DFT results

Q: What does PBE0-D3(BJ)//ωB97X-D3(BJ) give for the gas-phase electron-impact dissociative ionization Lu(OH) + e⁻ → OH⁺ + Lu + 2e⁻ (remark: not checked against measurements; an atom's spin-orbit lowering may be too small)?
A: The 0 K thermochemical limit for the reaction is 18.80 eV.